Calculations on diffusion of the interstitial O along the (103)[010] symmetric tilt grain boundary in C11b WSi2 with DFT-r2SCAN (remark: not checked against measurements) yield a segregation energy from the same defect in bulk WSi2 (negative if bound) of -1.45 eV.